HSE06 predicts that a sheet of Ga2SeS (-1% uniaxial strain along a shortest lattice vector) has a computed band gap of 3.0 eV.
WC gives ordered Ba$_{0.5}$Sr$_{0.5}$Hf$_{0.5}$Ti$_{0.5}$O$_{3}$ (F$\bar{4}$3m) (-2.25% biaxial strain in the (001) plane, other dimensions held) a computed band gap of 2.5 eV.